Computed values

At the r²SCAN level, CaZn₃Sn₄O₁₂ (space group #204) shows an average volume of calcium atoms by Bader partitioning of 11.9 Å^3, an average volume of zinc atoms by Bader partitioning of 10.1 Å^3, an average volume of tin atoms by Bader partitioning of 9.5 Å^3 and an average volume of oxygen atoms by Bader partitioning of 12.5 Å^3.

According to r²SCAN, Y₂Ir₃Si (space group #194) has an average volume of yttrium atoms by Bader partitioning of 13.8 Å^3, an average volume of iridium atoms by Bader partitioning of 21.3 Å^3 and an average volume of silicon atoms by Bader partitioning of 12.4 Å^3.

At the r²SCAN level, Ta₆ReTc (space group #139) shows an average volume of tantalum atoms by Bader partitioning of 16.3 Å^3, an average volume of rhenium atoms by Bader partitioning of 20.5 Å^3 and an average volume of technetium atoms by Bader partitioning of 18.1 Å^3.

According to r²SCAN, EuZnSi (space group P63/mmc) has an average volume of europium atoms by Bader partitioning of 20.5 Å^3, an average volume of zinc atoms by Bader partitioning of 19.0 Å^3 and an average volume of silicon atoms by Bader partitioning of 26.6 Å^3.

At the r²SCAN level, CaAgP (space group #11) shows an average volume of calcium atoms by Bader partitioning of 13.4 Å^3, an average volume of silver atoms by Bader partitioning of 20.4 Å^3 and an average volume of phosphorus atoms by Bader partitioning of 26.1 Å^3.

According to r²SCAN, InGa₂Sn₄ (space group #65) has an average volume of indium atoms by Bader partitioning of 27.1 Å^3, an average volume of gallium atoms by Bader partitioning of 20.3 Å^3 and an average volume of tin atoms by Bader partitioning of 27.5 Å^3.

According to r²SCAN, Sr₂CuUS₅ (space group #36) has an average volume of strontium atoms by Bader partitioning of 18.9 Å^3, an average volume of copper atoms by Bader partitioning of 13.3 Å^3, an average volume of uranium atoms by Bader partitioning of 18.4 Å^3 and an average volume of sulfur atoms by Bader partitioning of 28.6 Å^3.

At the r2SCAN+rVV10 level, Cs₂HgPtCl₆ (space group #139) shows an average volume of cesium atoms by Bader partitioning of 38.4 Å^3, an average volume of mercury atoms by Bader partitioning of 21.3 Å^3, an average volume of platinum atoms by Bader partitioning of 18.7 Å^3 and an average volume of chlorine atoms by Bader partitioning of 29.6 Å^3.

According to r2SCAN+rVV10, BaBiAs (space group #11) has an average volume of barium atoms by Bader partitioning of 28.7 Å^3, an average volume of bismuth atoms by Bader partitioning of 40.2 Å^3 and an average volume of arsenic atoms by Bader partitioning of 32.3 Å^3.

At the r²SCAN level, Ba3Al5 (space group P63/mmc) shows an average volume of barium atoms by Bader partitioning of 30.0 Å^3 and an average volume of aluminum atoms by Bader partitioning of 28.9 Å^3.

At the r2SCAN+rVV10 level, C₁₉H₁₂O₂S (space group #2) shows an average volume of carbon atoms by Bader partitioning of 10.1 Å^3, an average volume of hydrogen atoms by Bader partitioning of 6.3 Å^3, an average volume of oxygen atoms by Bader partitioning of 17.9 Å^3 and an average volume of sulfur atoms by Bader partitioning of 23.5 Å^3.

At the r2SCAN+rVV10 level, C₁₁H₈N₂ (space group #9) shows an average volume of carbon atoms by Bader partitioning of 10.2 Å^3, an average volume of hydrogen atoms by Bader partitioning of 6.4 Å^3 and an average volume of nitrogen atoms by Bader partitioning of 15.5 Å^3.